First-principles data

1. matlockite-type SrFCl, +2.4% (001) biaxial strain, out-of-plane dimension fixed: PBEsol average nearest-neighbour interatomic distance 2.700 Å, distance from fluorine to the closest atom in its first coordination shell 2.506 Å, first-shell F bond distance (max.) 2.506 Å
2. HfZrSi₂O₈ in Pm, with the lattice vectors of HfZrTi₂O₈: PBE average nearest-neighbour interatomic distance 1.781 Å, mean distance d_avg of the 5 nearest atoms from the Si site 1.788 Å
3. ordered MoS₁.₅Se₀.₅, two-dimensional crystal, isotropic in-plane strain of +0.5%: PBE average nearest-neighbour interatomic distance 2.435 Å, thickness t measured between outermost atomic centres 3.273 Å, distance from sulfur to the closest atom in its first coordination shell 2.409 Å, first-shell S bond distance (max.) 2.424 Å
4. Sb₂S₃, two-dimensional crystal, uniaxially strained by +4.8% along a shortest lattice vector, transverse dimensions unchanged: PBEsol average nearest-neighbour interatomic distance 2.691 Å, thickness t measured between outermost atomic centres 6.303 Å, distance from sulfur to the closest atom in its first coordination shell 2.642 Å, first-shell S bond distance (max.) 2.888 Å
5. ordered Ge₀.₅Si₀.₅O₂ in P2, with the lattice vectors of TiSiO₄: PBE average nearest-neighbour interatomic distance 1.688 Å, mean distance d_avg of the 4 nearest atoms from the Ge site 1.779 Å
6. Sn₃SiGe₅C₉ in P31m, +2% (0001) biaxial strain, out-of-plane dimension fixed: PBEsol average nearest-neighbour interatomic distance 1.999 Å, distance from germanium to the closest atom in its first coordination shell 1.952 Å, first-shell Ge bond distance (max.) 2.086 Å
7. MoTeO6 in Pmn21, +2% biaxial strain in the (010) plane, other dimensions held: rev-vdW-DF2 average nearest-neighbour interatomic distance 1.852 Å, distance from tellurium to the closest atom in its first coordination shell 1.828 Å, first-shell Te bond distance (max.) 2.027 Å
8. Cs₂Rb₂Cl₃Br in P4mm, +1.6% (100) biaxial strain, out-of-plane dimension fixed: PBE average nearest-neighbour interatomic distance 3.587 Å, distance from chlorine to the closest atom in its first coordination shell 3.543 Å, first-shell Cl bond distance (max.) 4.395 Å
9. orthorhombic NiGe in Pnma, +2% (010) biaxial strain, out-of-plane dimension fixed: PBE average nearest-neighbour interatomic distance 2.377 Å, distance from nickel to the closest atom in its first coordination shell 2.377 Å, first-shell Ni bond distance (max.) 2.878 Å
10. Li₂F in P-3m1, with the lattice vectors of Ag₂F: PBE average nearest-neighbour interatomic distance 2.155 Å, mean distance d_avg of the 3 nearest atoms from the Li site 2.155 Å
11. trigonal GeSb₂Te₄, shear strain of +3.6% between the [11-20] and [1-100] directions: PBE average nearest-neighbour interatomic distance 2.982 Å, distance from germanium to the closest atom in its first coordination shell 2.963 Å, first-shell Ge bond distance (max.) 3.003 Å
12. Ru₂Co₃Ni₃ in P-4m2, with the lattice vectors of Fe₂Co₃Ni₃: PBEsol average nearest-neighbour interatomic distance 2.456 Å, mean distance d_avg of the 12 nearest atoms from the Ru site 2.465 Å
13. orthorhombic PtSi, shear strain of +2.4% between the [100] and [001] directions: PBEsol average nearest-neighbour interatomic distance 2.419 Å, distance from platinum to the closest atom in its first coordination shell 2.400 Å, first-shell Pt bond distance (max.) 2.911 Å
14. MgGe₂Br₆ in P-3m1, with the lattice vectors of CdGe₂Br₆: rVV10 average nearest-neighbour interatomic distance 2.828 Å, mean distance d_avg of the 6 nearest atoms from the Mg site 2.755 Å
15. 10H-SiC in P3m1, [1-100] axis strained by +2%, remaining dimensions unchanged: r²SCAN average nearest-neighbour interatomic distance 1.893 Å, distance from silicon to the closest atom in its first coordination shell 1.891 Å, first-shell Si bond distance (max.) 1.910 Å
16. AlGaCdS₄, two-dimensional crystal: PBE average nearest-neighbour interatomic distance 2.392 Å, thickness t measured between outermost atomic centres 9.571 Å, cell parameter a 3.775 Å, mean distance d_avg of the 3 nearest atoms from the Cd site 2.428 Å
17. RuCoNi₂Si₈ in P2/m, +2.4% (001) biaxial strain, out-of-plane dimension fixed: PBE average nearest-neighbour interatomic distance 2.375 Å, distance from nickel to the closest atom in its first coordination shell 2.392 Å, first-shell Ni bond distance (max.) 2.444 Å
18. MgZr₂TiBi₂ in Immm, +2% (001) biaxial strain, out-of-plane dimension fixed: PBE average nearest-neighbour interatomic distance 3.034 Å, distance from titanium to the closest atom in its first coordination shell 3.109 Å, first-shell Ti bond distance (max.) 3.132 Å
19. Se in Pmc2₁, at p = 4 GPa: PBEsol (remark: doubtful) average nearest-neighbour interatomic distance 2.676 Å, shortest interatomic distance involving Se 2.676 Å
20. Ga-jadeite (NaGaSi₂O₆), [100] axis strained by +2.25%, remaining dimensions unchanged: PBE average nearest-neighbour interatomic distance 1.748 Å, distance from sodium to the closest atom in its first coordination shell 2.428 Å, first-shell Na bond distance (max.) 2.462 Å
21. LiV2O4 in Fd-3m, -4.5% uniaxial strain along [001], other dimensions held: PBEsol average nearest-neighbour interatomic distance 1.876 Å, distance from vanadium to the closest atom in its first coordination shell 1.935 Å, first-shell V bond distance (max.) 1.949 Å
22. Nb3VCN3 in Pmm2, +2% uniaxial strain along [010], other dimensions held: PBE average nearest-neighbour interatomic distance 2.150 Å, distance from niobium to the closest atom in its first coordination shell 2.152 Å, first-shell Nb bond distance (max.) 2.267 Å
23. Ruddlesden–Popper K₂NiF₄, shear strain of +1.12% between the [100] and [001] directions: PBEsol average nearest-neighbour interatomic distance 2.169 Å, distance from nickel to the closest atom in its first coordination shell 1.988 Å, first-shell Ni bond distance (max.) 1.992 Å
24. ordered In₀.₅Sc₀.₅N in C2/m, with the lattice vectors of YScN₂: PBE average nearest-neighbour interatomic distance 2.329 Å, mean distance d_avg of the 6 nearest atoms from the In site 2.390 Å
25. HfZrSn₂Se₈, two-dimensional crystal: PBEsol average nearest-neighbour interatomic distance 2.678 Å, thickness t measured between outermost atomic centres 3.192 Å, cell parameter a 3.708 Å, b lattice parameter 13.35 Å, mean distance d_avg of the 6 nearest atoms from the Sn site 2.722 Å
26. ScAs in Fm-3m, with the lattice vectors of ScSb: PBE average nearest-neighbour interatomic distance 2.946 Å, mean distance d_avg of the 6 nearest atoms from the As site 2.946 Å
27. K2TaNbO6 in R3m, +2.25% biaxial strain in the (0001) plane, other dimensions held: PBE average nearest-neighbour interatomic distance 2.089 Å, distance from oxygen to the closest atom in its first coordination shell 1.908 Å, first-shell O bond distance (max.) 2.208 Å
28. GaSbPAs in R3m, with the lattice vectors of GaAlPAs: r²SCAN average nearest-neighbour interatomic distance 2.572 Å, mean distance d_avg of the 4 nearest atoms from the Sb site 2.783 Å
29. orthorhombic ZnGeN₂ in Pna2₁, +3% (001) biaxial strain, out-of-plane dimension fixed: PBEsol average nearest-neighbour interatomic distance 1.941 Å, distance from zinc to the closest atom in its first coordination shell 2.061 Å, first-shell Zn bond distance (max.) 2.101 Å
30. Ta₂Nb₂CN₃ in P3m1, +1.5% (0001) biaxial strain, out-of-plane dimension fixed: PBE average nearest-neighbour interatomic distance 2.221 Å, distance from tantalum to the closest atom in its first coordination shell 2.209 Å, first-shell Ta bond distance (max.) 2.281 Å
31. BTiN₂Cl in I-4m2, with the lattice vectors of BZrN₂Cl: PBEsol average nearest-neighbour interatomic distance 1.806 Å, mean distance d_avg of the 4 nearest atoms from the Ti site 2.127 Å
32. Sc₂YN₃ in I4/mmm, +1.6% (001) biaxial strain, out-of-plane dimension fixed: PBEsol average nearest-neighbour interatomic distance 2.224 Å, distance from yttrium to the closest atom in its first coordination shell 2.352 Å, first-shell Y bond distance (max.) 2.379 Å